Simulation summary

CrIrGa2 (space group Fm-3m) by HSE06 → net magnetic moment μ 0.84 μB/atom
cubic PuRu (space group Pm3̄m, no. 221) by r²SCAN (remark: doubtful) → net magnetic moment μ 2.13 μB/atom